Q: What does DFT-r2SCAN give for a Zn atom (neighbours O at 1.93, 1.98 and 2.00 Å; H at 1.62 Å; nearest metal Zn at 2.72 Å; 1.62 Å from the defect) at an O vacancy holding one H (charge -1; as H on metal; the missing O was bonded to 1 Ga and 3 Zn; nearest metals Zn at 1.9 Å, Zn at 2.0 Å, Ga at 2.1 Å, Zn at 2.7 Å and Ga at 2.8 Å) in In-Ga-Zn oxide (amorphous, 1:3:6 metal atomic ratio) (remark: such values missed their lab check; a learned potential made the glass; metals trap two of the electrons, and in HSE06 such forms are almost never as stable as charge +1; the sign means little, as η is near 1)?
A: The QCC C_Q for Zn-67 is -17.0 MHz and the quadrupole asymmetry parameter η is 0.93.

Task: estimate the DFT-r2SCAN result for a Zn atom (bonded to 4 O; 3.78 Å from the defect) at an O vacancy holding one H (charge +1; as H on metal; the missing O was bonded to 1 Ga and 3 Zn; nearest metals Ga at 1.8 Å, Zn at 2.0 Å, Zn at 2.3 Å, Zn at 3.1 Å and Ga at 3.4 Å) in a-Ga-Zn-O (cation ratio Ga:Zn = 1:2) (remark: such values missed their lab check; a learned potential made the glass; includes a lasting rearrangement of the glass).
Answer: QCC C_Q for Zn-67 -14.6 MHz and quadrupole asymmetry parameter η 0.48

Task: estimate the HSE06 on r2SCAN geometries result for a Zn atom (bonded to 4 O at 1.96 to 2.01 Å) in amorphous Ga-Zn oxide (Ga:Zn = 1:1) (defect-free, quenched sample 7) (remark: such values missed their lab check; a learned potential made the glass).
Answer: QCC C_Q for Zn-67 -7.9 MHz

Task: estimate the DFT-r2SCAN result for a Zn atom (bonded to 4 O at 1.94 to 2.13 Å) in a-In-Zn-O (cation ratio In:Zn = 1:5) (defect-free, quenched sample 5) (remark: such values missed their lab check; a learned potential made the glass).
Answer: QCC C_Q for Zn-67 26.4 MHz and quadrupole asymmetry parameter η 0.46

Q: What does LAK on r2SCAN geometries give for a Zn atom (bonded to 3 O; 3.77 Å from the defect) at an O vacancy (charge +2; the missing O was bonded to 4 Zn; nearest metals Zn at 2.1 Å, Zn at 2.4 Å, Zn at 2.6 Å, Zn at 3.0 Å and Ga at 3.2 Å) in amorphous Ga-Zn oxide (Ga:Zn = 1:5) (remark: such values missed their lab check; a learned potential made the glass; includes a lasting rearrangement of the glass)?
A: The QCC C_Q for Zn-67 is 55.3 MHz.

Task: estimate the DFT-r2SCAN result for a Zn atom (bonded to 5 O; 3.21 Å from the defect) at an O vacancy holding two H (charge 0; as two H on metals; the missing O was bonded to 2 In and 1 Zn; nearest metals Zn at 1.9 Å, In at 2.2 Å, In at 2.4 Å, Zn at 3.2 Å and In at 3.4 Å) in a-In-Zn-O (cation ratio In:Zn = 5:1) (remark: such values missed their lab check; a learned potential made the glass; the structure isn't a minimum in HSE06).
Answer: QCC C_Q for Zn-67 -11.2 MHz and quadrupole asymmetry parameter η 0.43

Task: estimate the LAK on r2SCAN geometries result for a Zn atom (bonded to 4 O; 2.85 Å from the defect) at an O vacancy with one H 2.3 Å away (charge -1; as H on metal; the missing O was bonded to 1 In and 3 Zn; the metals nearest to the vacant site are In at 1.9 Å, Zn at 2.0 Å, Zn at 2.2 Å, Zn at 2.2 Å and In at 3.0 Å) in a-In-Zn-O (cation ratio In:Zn = 1:1) (remark: such values missed their lab check; a learned potential made the glass; it may ionize in a larger cell; metals trap two of the electrons, and in HSE06 such forms are almost never as stable as charge +1).
Answer: QCC C_Q for Zn-67 18.5 MHz

Task: estimate the DFT-r2SCAN result for a Zn atom (bonded to 4 O; 3.91 Å from the defect) at interstitial H (charge -1; as H on metal; nearest metals Zn at 1.7 Å, Zn at 1.9 Å, Zn at 2.5 Å, Zn at 2.8 Å and Zn at 3.1 Å) in In-Ga-Zn oxide (amorphous, 2:1:3 metal atomic ratio) (remark: such values missed their lab check; a learned potential made the glass; usually not the lowest form at this charge; includes a lasting rearrangement of the glass).
Answer: QCC C_Q for Zn-67 19.8 MHz and quadrupole asymmetry parameter η 0.58

Task: estimate the LAK on r2SCAN geometries result for a Zn atom (bonded to 4 O; 2.64 Å from the defect) at interstitial H (charge +1; as a hydroxyl; nearest metals Zn at 2.4 Å, Zn at 2.5 Å, Zn at 2.5 Å, In at 2.6 Å and Zn at 2.6 Å) in a-In-Zn-O (cation ratio In:Zn = 1:2) (remark: such values missed their lab check; a learned potential made the glass).
Answer: QCC C_Q for Zn-67 24.9 MHz

Task: estimate the DFT-r2SCAN result for a Zn atom (bonded to 4 O; 3.54 Å from the defect) at an O vacancy holding one H (charge -1; as H on metal; the missing O was bonded to 1 In, 1 Ga and 1 Zn; nearest metals Ga at 1.8 Å, Zn at 1.9 Å, Zn at 2.5 Å, In at 2.7 Å and Ga at 3.6 Å) in In-Ga-Zn oxide (amorphous, 2:1:2 metal atomic ratio) (remark: such values missed their lab check; a learned potential made the glass; it may ionize in a larger cell; metals trap two of the electrons, and in HSE06 such forms are almost never as stable as charge +1).
Answer: QCC C_Q for Zn-67 25.5 MHz and quadrupole asymmetry parameter η 0.59

Q: What does LAK on r2SCAN geometries give for a Zn atom (bonded to 4 O; 3.35 Å from the defect) at interstitial H (charge -1; as a hydroxyl; nearest metals Ga at 2.5 Å, Ga at 2.5 Å, Ga at 2.6 Å, Ga at 3.0 Å and Ga at 3.1 Å) in a-Ga-Zn-O (cation ratio Ga:Zn = 2:1) (remark: such values missed their lab check; a learned potential made the glass; metals trap two of the electrons; includes a lasting rearrangement of the glass)?
A: The QCC C_Q for Zn-67 is 17.3 MHz.

Task: estimate the DFT-r2SCAN result for a Zn atom (neighbours O at 1.96, 2.12 and 2.15 Å; H at 1.78 Å; nearest metal Zn at 2.51 Å; 1.56 Å from the defect) at an O vacancy holding one H (charge -1; as H on metal; the missing O was bonded to 1 Ga and 3 Zn; nearest metals Zn at 1.6 Å, Zn at 1.8 Å, Ga at 1.9 Å, Zn at 2.0 Å and In at 3.4 Å) in amorphous InGaZnO4 (remark: such values missed their lab check; a learned potential made the glass; metals trap two of the electrons, and in HSE06 such forms are almost never as stable as charge +1).
Answer: QCC C_Q for Zn-67 7.5 MHz and quadrupole asymmetry parameter η 0.52